DFT-PBEsol run on Mg2TiSnO6 (space group R3) finished: density = 4.794 g cm⁻³, ⟨dNN⟩ = 1.974 Å, lattice constant a = 5.171 Å, c-axis length = 13.96 Å, avg. distance from Sn to its 6 NNs = 2.087 Å, avg. distance from Ti to its 6 NNs = 1.989 Å